- gas-phase dissociative ionization e⁻ + ZnEt → Zn + C2H5⁺ + 2 e⁻: r2SCAN-D4//ωB97X-D3(BJ) (remark: not checked against measurements) 0 K thermochemical limit for the reaction 8.76 eV
- electron-impact cracking of GaH₂(PH₃) gas to GaH₂⁺ + PH₃ + 2e⁻: B2GP-PLYP-D3(BJ)//ωB97X-D3(BJ) (remark: not checked against measurements) 0 K thermochemical limit for the reaction 7.45 eV
- dissociative electron attachment to gas-phase IrH(PF₃) yielding H⁻ and Ir(PF₃): r2SCAN-D4//ωB97X-D3(BJ) (remark: not checked against measurements; includes a large, rough spin-orbit shift) 0 K thermochemical limit for the reaction 2.13 eV
- gas-phase dissociative electron attachment e⁻ + SiH3(SMe) → SiH2(SMe)⁻ + H: ωB97M-V//ωB97X-D3(BJ) (remark: not checked against measurements) 0 K thermochemical limit for the reaction 2.08 eV
- GeHF₂⁻ formation by electron attachment to gas-phase GeH₂F₂ with loss of a neutral hydrogen atom: PBE0-D3(BJ)//ωB97X-D3(BJ) (remark: not checked against measurements) 0 K thermochemical limit for the reaction 0.85 eV
- the gas-phase dissociative ionization e⁻ + AlMe3(NCMe) → AlMe3⁺ + MeCN + 2 e⁻, NCMe: acetonitrile: r2SCAN-D4//ωB97X-D3(BJ) (remark: not checked against measurements) 0 K thermochemical limit for the reaction 9.43 eV
- the gas-phase dissociative ionization e⁻ + InCl3(PH3) → InCl2(PH3)⁺ + Cl + 2 e⁻: B2GP-PLYP-D3(BJ)//ωB97X-D3(BJ) (remark: not checked against measurements) 0 K thermochemical limit for the reaction 10.86 eV
- gas-phase dissociative ionization e⁻ + PH2(iPr) → PH2 + iPr⁺ + 2 e⁻: r2SCAN-D4//ωB97X-D3(BJ) (remark: not checked against measurements) 0 K thermochemical limit for the reaction 9.92 eV
- the gas-phase dissociative electron attachment e⁻ + Cu(NEt2) → Cu + NEt2⁻: PBE0-D3(BJ)//ωB97X-D3(BJ) (remark: not checked against measurements) 0 K thermochemical limit for the reaction 1.22 eV
- the gas-phase dissociative ionization e⁻ + GaH2(SiMe3) → GaH2⁺ + SiMe3 + 2 e⁻: ωB97M-V//ωB97X-D3(BJ) (remark: not checked against measurements) 0 K thermochemical limit for the reaction 9.94 eV
- gas-phase dissociative ionization e⁻ + Nb(O)Me2 → Nb(O)Me⁺ + CH3 + 2 e⁻: PBE0-D3(BJ)//ωB97X-D3(BJ) (remark: not checked against measurements) 0 K thermochemical limit for the reaction 10.24 eV
- Zn(SH)⁺ formation from gas-phase ZnH(SH) (e⁻ + ZnH(SH) → Zn(SH)⁺ + H + 2e⁻): r2SCAN-D4//ωB97X-D3(BJ) (remark: not checked against measurements) 0 K thermochemical limit for the reaction 11.61 eV
- gas-phase dissociative ionization e⁻ + RuCpH → RuH + Cp⁺ + 2 e⁻: CCSD(T)//ωB97X-D3(BJ) (remark: not checked against measurements; some of this molecule's thresholds have a large triples correction) 0 K thermochemical limit for the reaction 12.47 eV
- the gas-phase ion-pair formation e⁻ + GeCl2I2 → GeClI2⁺ + Cl⁻ + e⁻: r2SCAN-D4//ωB97X-D3(BJ) (remark: not checked against measurements) 0 K thermochemical limit for the reaction 7.83 eV
- gas-phase dissociative electron attachment e⁻ + GaMe2(NHMe) → GaMe(NHMe)⁻ + CH3: r2SCAN-D4//ωB97X-D3(BJ) (remark: not checked against measurements) 0 K thermochemical limit for the reaction 1.89 eV
- electron-impact fragmentation of SeOCl gas into the cation SeCl⁺ and the atomic anion O⁻: r2SCAN-D4//ωB97X-D3(BJ) (remark: not checked against measurements) 0 K thermochemical limit for the reaction 11.96 eV